DFT results

amorphous InGaO_x (In/Ga = 1/2), O atom (bonded to 1 In and 3 Ga; 2.82 Å from the defect) at an O vacancy (charge 0; the missing O was bonded to 2 In and 2 Ga; nearest metals In at 1.8 Å, Ga at 2.1 Å, Ga at 2.1 Å, In at 2.6 Å and Ga at 3.3 Å) by HSE06 on r2SCAN geometries (remark: such values missed their lab check; a learned potential made the glass) => ¹⁷O NMR quadrupolar coupling parameter C_Q -3.69 MHz
a-In–Ga–Zn–O with cation ratio In:Ga:Zn = 3:2:1, O atom (of a hydroxyl; neighbours In at 2.26 Å (which has 6 O), In at 2.28 Å (7 O), In at 2.39 Å (6 O), In at 2.54 Å (6 O); H at 0.981 Å; 0.98 Å from the defect) at interstitial H (charge +1; as a hydroxyl; nearest metals In at 2.6 Å, In at 2.7 Å, In at 2.7 Å, Ga at 2.8 Å and In at 3.0 Å) by HSE06 on r2SCAN geometries (remark: such values missed their lab check; a learned potential made the glass) => ¹⁷O NMR quadrupolar coupling parameter C_Q -5.75 MHz, ηQ 0.39
amorphous In-Ga oxide (In:Ga = 1:5), O atom (bonded to 3 Ga; 3.23 Å from the defect) at an O vacancy (charge +2; the missing O was bonded to 1 In and 2 Ga; nearest metals Ga at 1.9 Å, In at 2.2 Å, Ga at 2.3 Å, Ga at 3.2 Å and Ga at 3.3 Å) by LAK on r2SCAN geometries (remark: such values missed their lab check; a learned potential made the glass) => ¹⁷O NMR quadrupolar coupling parameter C_Q 4.27 MHz
a-In–Ga–Zn–O with cation ratio In:Ga:Zn = 2:1:3, O atom (bonded to 1 In, 1 Ga and 2 Zn; 3.99 Å from the defect) at interstitial H (charge +1; as a hydroxyl; nearest metals In at 2.4 Å, Zn at 2.4 Å, Zn at 2.5 Å, Zn at 2.6 Å and Zn at 2.7 Å) by LAK on r2SCAN geometries (remark: such values missed their lab check; a learned potential made the glass) => ¹⁷O NMR quadrupolar coupling parameter C_Q 2.26 MHz
amorphous GaZnO_x (Ga/Zn = 1/1), O atom (bonded to 2 Ga and 2 Zn; 3.73 Å from the defect) at interstitial H (charge -1; as H on metal; nearest metals Zn at 1.7 Å, Ga at 1.8 Å, Zn at 2.6 Å, Ga at 2.7 Å and Zn at 2.7 Å) by LAK on r2SCAN geometries (remark: such values missed their lab check; a learned potential made the glass; usually not the lowest form at this charge) => ¹⁷O NMR quadrupolar coupling parameter C_Q 2.29 MHz
amorphous Ga-Zn oxide (Ga:Zn = 2:1), O atom (bonded to 2 Ga and 1 Zn; 3.77 Å from the defect) at an O vacancy (charge +2; the missing O was bonded to 2 Ga and 1 Zn; nearest metals Ga at 1.9 Å, Ga at 2.0 Å, Zn at 2.0 Å, Zn at 3.2 Å and Ga at 3.3 Å) by r²SCAN (remark: such values missed their lab check; a learned potential made the glass; includes a lasting rearrangement of the glass) => ¹⁷O NMR quadrupolar coupling parameter C_Q 4.91 MHz, ηQ 0.80
amorphous InZnO_x (In/Zn = 2/1), O atom (bonded to 3 In and 1 Zn; 3.17 Å from the defect) at an O vacancy (charge +2; the missing O was bonded to 3 In and 1 Zn; nearest metals Zn at 2.0 Å, In at 2.4 Å, In at 2.5 Å, In at 2.6 Å and In at 3.3 Å) by HSE06 on r2SCAN geometries (remark: such values missed their lab check; a learned potential made the glass; the sign means little, as η is near 1) => ¹⁷O NMR quadrupolar coupling parameter C_Q 1.61 MHz
amorphous Ga2O3, O atom (neighbours Ga at 1.91 Å (which has 5 O), Ga at 1.96 Å (5 O), Ga at 1.99 Å (5 O); 2.78 Å from the defect) at interstitial H (charge -1; as H on metal; nearest metals Ga at 1.5 Å, Ga at 2.5 Å, Ga at 2.8 Å, Ga at 3.0 Å and Ga at 3.2 Å) by HSE06 on r2SCAN geometries (remark: such values missed their lab check; a learned potential made the glass; usually not the lowest form at this charge; includes a lasting rearrangement of the glass) => ¹⁷O NMR quadrupolar coupling parameter C_Q 4.13 MHz, ηQ 0.61
amorphous InGaO_x (In/Ga = 2/1), O atom (bonded to 2 In and 1 Ga at 1.86 to 2.09 Å), no defects, quench #7 by r²SCAN (remark: such values missed their lab check; a learned potential made the glass) => ¹⁷O NMR quadrupolar coupling parameter C_Q 5.21 MHz, ηQ 0.54
amorphous GaZnO_x (Ga/Zn = 5/1), O atom (bonded to 3 Ga; 2.90 Å from the defect) at an O vacancy holding one H (charge +1; as H on metal; the missing O was bonded to 2 Ga and 1 Zn; nearest metals Ga at 1.8 Å, Ga at 2.2 Å, Zn at 2.4 Å, Ga at 2.9 Å and Ga at 3.1 Å) by r²SCAN (remark: such values missed their lab check; a learned potential made the glass) => ¹⁷O NMR quadrupolar coupling parameter C_Q 6.10 MHz, ηQ 0.28
a-In–Ga–Zn–O with cation ratio In:Ga:Zn = 2:3:1, O atom (bonded to 2 In, 1 Ga and 1 Zn; 3.59 Å from the defect) (the higher in coupling of 2 such) at an O vacancy holding two H (charge +2; as one H on metal and a hydroxyl; the missing O was bonded to 1 In and 2 Ga; nearest metals Ga at 1.9 Å, In at 2.1 Å, Ga at 2.5 Å, In at 3.1 Å and Ga at 3.5 Å) by r²SCAN (remark: such values missed their lab check; a learned potential made the glass; the sign means little, as η is near 1) => ¹⁷O NMR quadrupolar coupling parameter C_Q -2.68 MHz, ηQ 0.91